Calculations on interstitial molecular O₂ in amorphous In-Ga-Zn-O with In:Ga:Zn of 4:2:3 with HSE06 (relaxed in HSE06) (remark: a learned potential made the glass; not checked against measurements, and a related check on crystals missed) yield a site-to-site spread (1σ) in the -1/-2 transition level for sites next to voids of 0.31 eV, a site-to-site spread (1σ) in the 0/-2 transition level for sites next to voids of 0.28 eV and a site-to-site spread (1σ) in the 0/-1 transition level for sites next to voids of 0.22 eV. Calculations on the interstitial O₂ molecule in In₂O₃ (amorphous) with HSE06 (relaxed in HSE06) (remark: a learned potential made the glass; not checked against measurements, and a related check on crystals missed) yield a site-to-site spread (1σ) in the 0/-2 transition level for sites next to voids of 0.28 eV, a site-to-site spread (1σ) in the 0/-1 transition level for sites next to voids of 0.47 eV and a site-to-site spread (1σ) in the -1/-2 transition level for sites next to voids of 0.23 eV. With HSE06, we obtain for an interstitial O2 molecule in amorphous In-Ga-Zn oxide (In:Ga:Zn = 3:1:2) (remark: a learned potential made the glass; not checked against measurements, and a related check on crystals missed) a site-to-site spread (1σ) in the 0/-2 transition level for sites next to voids of 0.35 eV, a site-to-site spread (1σ) in the 0/-1 transition level for sites next to voids of 0.51 eV and a site-to-site spread (1σ) in the -1/-2 transition level for sites next to voids of 0.39 eV. Calculations on interstitial molecular O₂ in amorphous In-Ga-Zn-O with In:Ga:Zn of 3:2:1 with HISS (remark: a learned potential made the glass; not checked against measurements, and a related check on crystals missed) yield a site-to-site spread (1σ) in the 0/-2 transition level for sites next to voids of 0.31 eV, a site-to-site spread (1σ) in the 0/-1 transition level for sites next to voids of 0.46 eV and a site-to-site spread (1σ) in the -1/-2 transition level for sites next to voids of 0.28 eV. Calculations on the O₂ interstitial in amorphous InGaZnO₄ with a low mass density of 5.53 g cm⁻³ with HSE06 (relaxed in HSE06) (remark: a learned potential made the glass; not checked against measurements, and a related check on crystals missed) yield a site-to-site spread (1σ) in the 0/-2 transition level for sites next to voids of 0.27 eV, a site-to-site spread (1σ) in the 0/-1 transition level for sites next to voids of 0.40 eV and a site-to-site spread (1σ) in the -1/-2 transition level for sites next to voids of 0.26 eV. With HSE06, we obtain for interstitial O₂ in amorphous In-Zn-O (In:Zn = 1:5) (remark: a learned potential made the glass; not checked against measurements, and a related check on crystals missed; the sites that gave a value needn't be typical) a site-to-site spread (1σ) in the 0/-2 transition level for sites next to voids of 0.31 eV and a site-to-site spread (1σ) in the 0/-1 transition level for sites next to voids of 0.35 eV. With HSE06, we obtain for interstitial O₂ in amorphous In-Zn-O (In:Zn = 1:2) (remark: a learned potential made the glass; not checked against measurements, and a related check on crystals missed) a site-to-site spread (1σ) in the 0/-2 transition level for sites next to voids of 0.11 eV, a site-to-site spread (1σ) in the 0/-1 transition level for sites next to voids of 0.17 eV and a site-to-site spread (1σ) in the -1/-2 transition level for sites next to voids of 0.29 eV. With HSE06, we obtain for interstitial molecular O₂ in amorphous In-Ga-Zn-O with In:Ga:Zn of 1:1:2 (remark: a learned potential made the glass; not checked against measurements, and a related check on crystals missed) a site-to-site spread (1σ) in the 0/-2 transition level for sites next to voids of 0.25 eV, a site-to-site spread (1σ) in the 0/-1 transition level for sites next to voids of 0.23 eV and a site-to-site spread (1σ) in the -1/-2 transition level for sites next to voids of 0.39 eV. Calculations on interstitial O₂ in amorphous In-Ga-O (In:Ga = 1:1) with HSE06 (relaxed in HSE06) (remark: a learned potential made the glass; not checked against measurements, and a related check on crystals missed) yield a site-to-site spread (1σ) in the 0/-2 transition level for sites next to voids of 0.25 eV, a site-to-site spread (1σ) in the 0/-1 transition level for sites next to voids of 0.28 eV and a site-to-site spread (1σ) in the -1/-2 transition level for sites next to voids of 0.41 eV. Calculations on an interstitial O2 molecule in amorphous In-Ga-Zn oxide (In:Ga:Zn = 2:1:1) with DD-PBE0 (remark: a learned potential made the glass; not checked against measurements, and a related check on crystals missed) yield a site-to-site spread (1σ) in the 0/-2 transition level for sites next to voids of 0.29 eV, a site-to-site spread (1σ) in the 0/-1 transition level for sites next to voids of 0.34 eV and a site-to-site spread (1σ) in the -1/-2 transition level for sites next to voids of 0.39 eV. Calculations on an interstitial O2 molecule in amorphous In-Ga-Zn oxide (In:Ga:Zn = 5:1:6) with DD-PBE0 (remark: a learned potential made the glass; not checked against measurements, and a related check on crystals missed) yield a site-to-site spread (1σ) in the 0/-2 transition level for sites next to voids of 0.17 eV, a site-to-site spread (1σ) in the 0/-1 transition level for sites next to voids of 0.05 eV and a site-to-site spread (1σ) in the -1/-2 transition level for sites next to voids of 0.34 eV. With HISS, we obtain for interstitial molecular O₂ in amorphous In-Ga-Zn-O with In:Ga:Zn of 1:3:6 (remark: a learned potential made the glass; not checked against measurements, and a related check on crystals missed) a site-to-site spread (1σ) in the 0/-2 transition level for sites next to voids of 0.33 eV, a site-to-site spread (1σ) in the 0/-1 transition level for sites next to voids of 0.38 eV and a site-to-site spread (1σ) in the -1/-2 transition level for sites next to voids of 0.41 eV. With HSE06 (relaxed in HSE06), we obtain for interstitial O₂ in amorphous In-Zn-O (In:Zn = 1:1) (remark: a learned potential made the glass; not checked against measurements, and a related check on crystals missed) a site-to-site spread (1σ) in the 0/-2 transition level for sites next to voids of 0.33 eV and a site-to-site spread (1σ) in the -1/-2 transition level for sites next to voids of 0.30 eV.